Simulation summary

At the rev-vdW-DF2 level, substitutional Al on the Ge site (Al_Ge) in α-germanium monoselenide (6.25% Al-doped) shows a cell length a of 11.28 Å, a cell parameter along the b axis of 3.901 Å, a c lattice constant of 4.247 Å, an average distance from the dopant site to its 3 nearest neighbors of 2.457 Å and a relative change in mean atomic volume of -0.978 %. According to PBE+D3(BJ), substitutional Br on the S site (Br_S) (next to 3 V) in VScS₂Se₂ (P3m1) (site fraction 1/8) has a cell length a of 3.337 Å, a c lattice constant of 12.63 Å, an average distance from the dopant site to its 3 nearest neighbors of 2.579 Å and a relative change in mean atomic volume of 1.711 %. At the GGA-PBEsol level, substitutional Sb on the Te site (Sb_Te) in AgAlTe₂ (silver aluminium telluride) (R3̄m) (site fraction 1/14) shows a cell length a of 4.050 Å, a c lattice constant of 20.04 Å, an average distance from the dopant site to its 6 nearest neighbors of 2.840 Å and a relative change in mean atomic volume of -0.293 %. At the GGA-PBEsol level, Sn₂Si₄C₃Ge₃ (P3m1) shows a cell length a of 3.644 Å and a c lattice constant of 18.15 Å. At the GGA-PBE level, substitutional Pd on the Ni site (Pd_Ni) in Ni₂Al₃ (R3̄m) (25% Pd-doped) shows a cell length a of 2.824 Å, an average distance from the dopant site to its 12 nearest neighbors of 2.727 Å and a relative change in mean atomic volume of 3.736 %. At the GGA-PBE level, Zr substituting for Ti in brookite TiO2 (Pbca) (1 in 16) shows a cell length a of 5.195 Å, a cell parameter along the b axis of 9.309 Å, a c lattice constant of 5.527 Å, an average distance from the dopant site to its 6 nearest neighbors of 2.087 Å and a relative change in mean atomic volume of 1.468 %. According to GGA-PBE, P substituting for N in Al4AsN3 (P-43m) (1 in 12) has a cell length a of 4.803 Å and an average distance from the dopant site to its 4 nearest neighbors of 2.377 Å. Experiment gives CdO (rock-salt, Fm-3m) a density of 8.15 g/cm³. According to DFT-LDA, wurtzite cadmium(II) oxide has a cell length a of 3.585 Å, a c lattice constant of 5.561 Å, a theoretical density of 6.891 g/cm3, a ⟨dNN⟩ of 2.154 Å and a shortest interatomic contact of 2.154 Å.